Within transition-state theory on r2SCAN+rVV10 (no better than guessing on published processes), the initial uptake of (2,4-dimethylpentadienyl)(ethylcyclopentadienyl)ruthenium after the inhibitor butanethiol (100 Pa; a full layer wherever it stays) on adsorbate-free TiN(100) paired with non-crystalline SiO2 bearing 4.1 OH per square nanometre (precursor partial pressure 10 Pa) (remark: this method missed its lab check on sticking probabilities; first steps on ideal surfaces, not a film's selectivity; one patch of a glass that a learned potential made; the limits are for a further step that takes 1 s or no time; the slab has a lower form; this approach missed its lab check on selectivity; uptake on SiO2 is rough; uptake on TiN(100) is rough) is found to have a lower limit of log10 of the uptake rate on TiN(100) over that on SiO2 at 150 °C of -92.8 and an upper limit of the common logarithm of the ratio of the uptake rate on the (100) surface of TiN to that on SiO2 at 150 °C of -85.1.